First-principles data

Q: What does r²SCAN+rVV10 with independent particles and HSE06's gap, at long wavelengths give for MgV2Se3 [P6_3/mcm, #193] (gap: HSE06, wavelength: 589, thickness: 500)?
A: The zero-frequency IPA refractive index n(0) is 2.62 and the zero-frequency birefringence at the independent-particle level is 0.099.

Task: estimate the r²SCAN with independent particles and G0W0's gap, at long wavelengths result for Ba2YGaTe5 [Cmc2_1, #36] (gap: G0W0, wavelength: 589, thickness: 500).
Answer: zero-frequency IPA refractive index n(0) 2.60 and zero-frequency birefringence at the independent-particle level 0.113